| compound | symmetry | method | result |
|---|---|---|---|
| La$_{3}$YCu$_{2}$ | Pmc2$_{1}$, #26 | DFT-r2SCAN | volume 27.4 Å3/atom |
| BaCd$_{2}$SbP | P3m1, #156 | r2SCAN+rVV10 | real part of the dielectric function at 633 nm 20; imaginary part of the dielectric constant at a wavelength of 633 nm 8.5 |
| Sr$_{2}$NiPtAl$_{4}$ | Amm2, #38 | DFT-r2SCAN | number of 3d electrons per nickel atom in filled states 9.0; mean energy of the filled nickel 3d states measured from the Fermi level -2.00 eV; number of 5d electrons per platinum atom in filled states 9.1; mean energy of the filled platinum 5d states measured from the Fermi level -4.05 eV; number of 3p electrons per aluminum atom in filled states 2.5; mean energy of the filled aluminum 3p states measured from the Fermi level -2.77 eV |
| BaCu$_{2}$RhF$_{8}$ | C2/m, #12 | r2SCAN+U | E$_{f}$ -2.27 eV atom⁻¹ |
| Ta$_{3}$Nb$_{4}$ | I4/mmm, #139 | DFT-r2SCAN | Ta 5d contribution to N(E$_{F}$) in states per eV per Ta atom 1.07; Nb 4d contribution to N(E$_{F}$) in states per eV per Nb atom 1.15 |
| BaIr$_{2}$Ga$_{3}$ | Cmcm, #63 | DFT-r2SCAN | spectral width of the hyperbolic regime 0.00 eV; mean ε2 over 800–2500 nm (interband only, no Drude term) 39 |
| Zr$_{3}$PtC | Cmcm, #63 | DFT-r2SCAN | CIELAB lightness 78; colour parameter a* -2; b* 12; chroma C* 12 |
| Ag$_{2}$CoGaF$_{7}$ | Imma, #74 | r2SCAN+U | pressure coefficient of the band gap dE_g/dP -0.8 meV/GPa; theoretical dE_g/d ln V 0.06 eV; theoretical slope of the minimum direct gap vs. ln(V/V$_{0}$) 0.06 eV; log-log slope of magnetic moment versus volume 0.00; modulus of hydrostatic compression 82.6 GPa |
| NbRhIn | P6$_{3}$/mmc, #194 | DFT-r2SCAN | spectral width of the hyperbolic regime 0.00 eV; mean ε2 over 800–2500 nm (interband only, no Drude term) 35 |
| AgCrO$_{4}$ | C2/m, #12 | r2SCAN+rVV10 | m*$_{DOS}$ (electrons) 7.8 m_0; CB effective density of states at 300 K 5.5e+20 per cm³; spacing of the two lowest conduction bands in the spin channel of the CBM 0.00 eV; effective mass of a hole (m*$_{h}$) 6.4 m_0; m*$_{DOS}$,h 5.5 m_0; N$_{v}$ at 300 K 3.2e+20 per cm³ |
| CaTiRh | P4/nmm, #129 | DFT-r2SCAN | plasma frequency ω$_{p}$ 2.69 eV; rms band velocity at the Fermi level 2.26 ×10⁵ m/s; bulk resistivity × electron mean free path 17.0 ×10⁻¹⁶ Ω m²; ω$_{p}$,min 1.78 eV; largest intraband plasma frequency 3.05 eV; product of bulk resistivity and mean free path (ρ$_{0λ}$) along the optimal axis 13.6 ×10⁻¹⁶ Ω m² |
| WMoB$_{2}$ | I-4m2, #119 | DFT-r2SCAN | number of 5d electrons per tungsten atom in filled states 4.9; mean energy of the filled tungsten 5d states measured from the Fermi level -4.34 eV; number of 4d electrons per molybdenum atom in filled states 5.2; mean energy of the filled molybdenum 4d states measured from the Fermi level -3.89 eV; number of 2p electrons per boron atom in filled states 2.5; mean energy of the filled boron 2p states measured from the Fermi level -5.85 eV |
| BaRuSbO$_{6}$ | P312, #149 | DFT-r2SCAN | pressure coefficient of the band gap dE_g/dP -4.4 meV/GPa; theoretical dE_g/d ln V 0.40 eV; theoretical slope of the minimum direct gap vs. ln(V/V$_{0}$) 0.16 eV; log-log slope of magnetic moment versus volume 0.04; modulus of hydrostatic compression 90.9 GPa |
| Sr$_{2}$PdPt$_{2}$ | Immm, #71 | DFT-r2SCAN | average QTAIM charge of Sr 1.37 e; average QTAIM charge of Pd -0.60 e; average QTAIM charge of Pt -1.07 e |
| LaY$_{5}$Te$_{6}$ | C2/m, #12 | r2SCAN+rVV10 | Bader volume averaged over La sites 24.2 Å^3; Bader volume averaged over Y sites 17.4 Å^3; Bader volume averaged over Te sites 40.8 Å^3 |
| Ba$_{2}$GeO$_{2}$Te$_{2}$ | P2$_{1}$/m, #11 | r2SCAN+rVV10 shifted to the HSE06 gap | long-wavelength refractive index 2.47; ε$_{∞}$ 6.08; refractive index at 589 nm 2.76; zero-frequency electronic birefringence Δn(0) 0.517; optical birefringence at 589 nm 0.945; optical absorption edge at 1 μm⁻¹ (direct transitions only) 2.44 eV |